Task: estimate the HSE06 ΔSCF on r2SCAN+rVV10 geometries result for a surface Al atom (bonded to 5 O; 1.3 Å below the adsorbate-free surface's top heavy atom) beside the adsorbed product of the step OH* + CF3COOH → O2CCF3* + H2O on hydroxylated α-Al2O3(0001) (15.3 bridging OH/nm²) (surface coverage 0.73 nm⁻²) (remark: its lab check passed, but had no case like this; the product may have lower forms).
Answer: Al 2p3/2 CLS relative to the substrate component 0.42 eV